Simulation summary

- the gas-phase reaction BH2(OiPr) → BH + iPrOH: PBE0-D3(BJ) imaginary frequency of the transition state (absolute value) 1244 1/cm, internuclear distance of the partially broken B-H bond in the activated complex 1.568 Å, internuclear distance of the partially broken B-O bond in the activated complex 1.495 Å, TS O-H bond distance (bond being made) 1.059 Å
- Cl atom loss from gaseous Se(CF3)Cl to form Se(CF3): ωB97M-V//ωB97X-D3(BJ) (remark: not checked against measurements) 0 K bond dissociation energy 2.58 eV
- amorphous Si3N4 with 4.3 NH2 and 4.3 NH per nm², reaction Ru(tmm)(CO)3 → Ru(tmm)(CO)2* + CO (Ru(tmm)(CO)3 = tricarbonyl(trimethylenemethane)ruthenium) at a full inhibitor layer of trichloro(propyl)silane (bound by Si(nPr)Cl3 + H* → SiC3H7Cl2* + HCl; 2.6 per nm²), less one molecule per cell,, 1.16 nm² cell: optB88-vdW//r2SCAN+rVV10 (remark: not checked against measurements; its edge-sharing tetrahedra may be unusually reactive; one patch of a glass that a learned potential made; the slab has a lower form) reaction energy to the adsorbed products, relative to the separated reactants 1.14 eV, reaction energy including product desorption, relative to the separated reactants 1.32 eV
- BuSH adsorbed on bare CoSi2(111), ending in a Si-Co-Si trilayer, molecular adsorption, coverage 0.91 nm⁻²: rev-vdW-DF2 (remark: not checked against measurements) binding energy to the surface (negative if bound) -1.11 eV
- polar Pca2₁ ZrO2 containing Y on 6.25% of cation sites together with compensating O-site vacancies on 1.56% of O sites, (001) film, ε_xx = ε_yy = -3%, single SQS cell (Zr30Y2O63): r2SCAN meta-GGA (remark: not checked against measurements) mean static relative permittivity at constant strain 24.0, out-of-plane static dielectric constant at fixed strain 28.6, mean optical dielectric constant 4.97, clamped static relative permittivity along a (long axis) 19.8, clamped static relative permittivity along b 23.7, static relative permittivity ε_r along the polar c-axis at constant strain 28.6
- the reaction Mo(NH2)(HI)* → Mo(NH2)* + HI* on Mo/N-terminated β-Mo2N(001): optB88-vdW//rev-vdW-DF2 (remark: this method puts whole depositions too far uphill) Δ_rE for separately adsorbed species 0.25 eV
- amorphous mixed oxide of indium, gallium and zinc in the atomic proportions 4:2:3, O atom (bonded to 3 In and 1 Zn; 2.97 Å from the defect) at an O vacancy holding one H (charge -1; as H on metal; the missing O was bonded to 1 In, 1 Ga and 2 Zn; nearest metals Zn at 1.6 Å, In at 2.0 Å, In at 2.2 Å, Zn at 2.3 Å and Ga at 3.0 Å): r2SCAN meta-GGA (remark: such values missed their lab check; a learned potential made the glass; it may ionize in a larger cell; metals trap two of the electrons, and in HSE06 such forms are almost never as stable as charge +1) NQCC C_Q for ¹⁷O 2.86 MHz, asymmetry parameter η of the electric field gradient tensor 0.44
- reaction Ru(C6H6)(chd)(g) + 5 CH3CH(CH3)OH(g) → Ru(s) + 5 CH3C(CH3)O(g) + 6 C2H4(g), chd: 1,3-cyclohexadiene: ωB97M-V with measured sublimation enthalpies (remark: this method missed its lab check) reaction enthalpy at 298 K 3.09 eV
- baddeleyite-type HfO2, Mo_i, spin state with total moment 1 μB for defect charge -1 and 0 μB for defect charge -2: HISS (remark: the carrier changes its orbital on the way; such barriers missed their lab check, and real ones can be far lower) classical electron-capture energy barrier from the crossing of the configuration-coordinate curves, initial charge -1 0.14 eV, Marcus-theory energy barrier to electron capture, initial charge -1 0.07 eV
- bare W(110), reaction HfCp(NMe2)3 → Hf(C5H5)(NMe2)2* + NMe2* (HfCp(NMe2)3 = (cyclopentadienyl)tris(dimethylamido)hafnium) at a full inhibitor layer of 1-hexyne (bound by BuCCH → C6H9* + ½ H2; 5.4 per nm²), less one molecule per cell,, 1.48 nm² cell, gas at 10 Pa: transition-state theory on r2SCAN+rVV10 (remark: not checked against measurements; from a constrained structure, not a true saddle; with estimated vibrations) log10 of the frequency factor for reaction of the adsorbed molecule in s⁻¹ at 250 °C 8.2, log10 of the rate constant from the adsorbed state in s⁻¹ at 250 °C -48.3
- displacement of 2 H2O from aqueous [Ru(H2O)6]³⁺ by one C6H4O2²⁻ ion to form [Ru(C6H4O2)(H2O)4]⁺, ligand, in any protonation state: catecholate: LC-ωPBE-D3(BJ)/SMD//B3LYP-D4 with no outer waters (remark: the same calculation in ωB97M-V/SMD missed its lab check; the method's mean absolute error on like measurements is 8.8 log units) log10 of the stability constant at 25 °C 46.1
- a free-standing (101) film of 4 cation layers cut from anatase (I41/amd) TiO2, 2×1 cell, with 1 H2O taken up on each face per 39 Å² cell: one-shot HSE06 on r2SCAN+rVV10 orbitals and geometries (remark: not checked against measurements; sensitive to the arrangement of H; one-shot gaps come out too wide in this compound; the k-mesh can miss a band edge) E_ea averaged over the two sides 3.62 eV, computed band gap (counting any surface states) 4.21 eV
- an O vacancy in amorphous InGaZnO4 (cooled at 3 K/ps), 168-atom sample no. 6, Fermi level at the conduction band minimum, against ½O2: DD-PBE0 (remark: a learned potential made the glass; not checked against measurements) lowest defect formation energy over all sites, charge state +2 2.96 eV, lowest defect formation energy over all sites, charge state 0 2.75 eV
- Si monovacancy near the interface between HfO2 and Si(001), site coordinated to 4 Si in the Si layer, 3.1 Å below its upper (001) interface with HfO2 (interface 1): HSE06 hybrid DFT (remark: one site in one model; includes a wider rearrangement of the stack; this method missed its lab check; includes rebonding) ΔQ between the relaxed geometries of charge states 0 and -2 17.1 amu^½ Å
- GaP, Al_Ga, neutral defects at 1e20 cm⁻³: r2SCAN + T-matrix and Boltzmann transport (remark: this method missed its lab check) mean phonon-defect scattering rate τ⁻¹ at 0.5 THz from the force-constant perturbation V_K alone 7.6e-05 ns⁻¹, mean phonon-defect scattering rate τ⁻¹ at 1 THz from the force-constant perturbation V_K alone 0.0015 ns⁻¹, mean phonon-defect scattering rate τ⁻¹ at 1.5 THz from the force-constant perturbation V_K alone 0.011 ns⁻¹, mean phonon-defect scattering rate τ⁻¹ at 2 THz from the force-constant perturbation V_K alone 0.049 ns⁻¹, mean phonon-defect scattering rate τ⁻¹ at 3 THz from the force-constant perturbation V_K alone 1.1 ns⁻¹
- amorphous In-Ga-Zn oxide (In:Ga:Zn = 2:2:1), O atom (bonded to 3 Ga; 2.56 Å from the defect) at interstitial H (charge -1; as H on metal; nearest metals Zn at 1.7 Å, Ga at 1.7 Å, Ga at 3.1 Å, Ga at 3.4 Å and Zn at 3.5 Å): HSE06 on r2SCAN geometries (remark: such values missed their lab check; a learned potential made the glass; usually not the lowest form at this charge) NQCC C_Q for ¹⁷O 6.73 MHz